| Formula | Symmetry | Case | Method | Remark | Result |
|---|---|---|---|---|---|
| Hf₂Cu₂SnSiAs₂ | P4̄m2, tetragonal | - | PBEsol | - | formation energy -0.48 eV per atom |
| TaWCo3Cu | R3m | - | MACE-MPA-0 (machine-learned potential) | - | Voigt–Reuss–Hill shear modulus 76.51 GPa; aggregate Young's modulus Y (VRH) 206.7 GPa; second-order elastic constant C11 352.9 GPa; second-order elastic constant C12 200.0 GPa; second-order elastic constant C13 164.7 GPa; second-order elastic constant C33 319.1 GPa |
| SrP | C2/m | - | r2SCAN | - | calculated electronic band gap 0.00 eV |
| 1T-TaS₂ | - | -1% uniaxial strain along [11-20] | rev-vdW-DF2 | - | DOS within ~0.2 eV of EF 0.479 states/eV per atom; average Fermi velocity 5.457 10⁵ m/s; energy relative to the unstrained structure 1.022 meV atom⁻¹; stress along the uniaxial loading direction (positive for tension) -1.686 GPa |
| TaNb5C3Se6 | Cm | - | PET-OMat-S (machine-learned potential) | doubtful: it includes the strain energy of another functional's geometry | formation energy -0.78 eV per atom |
| Ba₂ScAuS₆ | Fm3̄m, cubic | - | BEEF-vdW | - | volume 24.7 A^3/atom |
| BaPbZr₂O₆ | Amm2, orthorhombic | - | PBEsol | - | lowest optical-branch frequency at the BZ center (negative for an imaginary mode) 47.81 cm^-1 |
| GeSb4Se7 | P-3m1 | +1.5% uniaxial strain along [1-100] | SCAN+rVV10 | - | volume 26.4 A^3/atom |
| RhPdIn₂ | Fm3̄m, cubic | - | LDA | without LO-TO splitting | highest-frequency Γ mode without LO–TO splitting 169 cm^-1 |
| La₅CoSn | P4/mmm, tetragonal | -3.6% biaxial strain in the (001) plane | revTPSS | - | calculated electronic band gap 0.00 eV |
| Al₃TeSe₂ | C2/m, monoclinic | - | r2SCAN+D3(BJ) | - | harmonic average of the effective mass of holes over crystal directions 1.403 m0 |
| Mg2SbN3 | C2/c | - | PBEsol | - | Debye temperature from elastic constants 537.5 K |
| Rh6FeIr | P-3m1 | - | PBEsol | - | DOS within ~0.4 eV of EF 1.277 states/eV per atom; spin polarization near the Fermi level 10.62 %; max. atomic spin moment ms 3.010 Bohr magnetons |
| TiSi₃VC₅ | P3m1, trigonal | on the lattice of TiSi3TaC5 | LAK | - | DOS within ~0.2 eV of EF 0.204 states/eV per atom; spin polarization near the Fermi level -42.04 %; max. atomic spin moment ms 0.487 Bohr magnetons |
| Fe3MnPtNi7 | Pmmm | - | HSE06 | - | volume 12.1 A^3/atom |
| In3B2P5 | P4/mmm | - | r2SCAN | - | DOS within ~0.2 eV of EF 0.328 states/eV per atom |
| PbCdSn₄S₆ | P2/m, monoclinic | at 4 GPa | r2SCAN | - | first-shell S bond distance (max.) 2.952 Å; relative change in volume ΔV/V0 -5.909 % |
| FeBi₂O₆ | Pnnm, orthorhombic | - | HSE06 | - | calculated electronic band gap 0.00 eV |
| Al₄GaN₄As | I4̄m2, tetragonal | - | WC | - | DOS within ~0.2 eV of EF 0.113 states/eV per atom |
| ZrGeSiN4 | Imma | +0.5% biaxial strain in the (001) plane | MACE-MPA-0 (machine-learned potential) | - | volume 11.1 A^3/atom |
| SrAgSn | P-62m | - | PET-MAD-S 1.6 (machine-learned potential) | - | formation energy -0.47 eV per atom |
| C₆H₃I₂NSe₃ | P1̄, triclinic | +3% uniaxial strain along [010] | HSE06+D3 | - | volume 19.8 A^3/atom |
| Rb₂Ge₂PAs | P3m1, trigonal | - | PBEsol | - | formation energy -0.27 eV per atom |
| HfRh₅Ni₂ | I4/mmm, tetragonal | - | PBEsol | - | volume 13.5 A^3/atom |